Calculated properties

With GGA-PBEsol, we obtain for YScAl$_2$O$_6$ (R32) (remark: doubtful: it includes the strain energy of another functional's geometry) an energy of mixing from YAlO3 and ScAlO3 in the R-3c structure of 13.64 meV/atom.